At the r2SCAN level, slip by 1/2[1-10] on (110) in gallium monoarsenide in F-43m, cubic (remark: not checked against measurements) shows an unstable stacking-fault energy, also relaxed sideways of 1333 mJ/m² and a normalised shear displacement at the peak of the γ-line, relaxed laterally and along the normal of 0.5.

According to LAK on r2SCAN geometries, an O atom (bonded to 3 Ga; 3.01 Å from the defect) at an O vacancy (charge 0; the missing O was bonded to 1 In, 2 Ga and 1 Zn; nearest metals In at 1.2 Å, Ga at 1.7 Å, Ga at 2.3 Å, Zn at 2.6 Å and In at 3.6 Å) in amorphous InGaZnO4 (cooled at 270 K/ps) (remark: such values missed their lab check; a learned potential made the glass) has a C_Q(¹⁷O) of 5.23 MHz.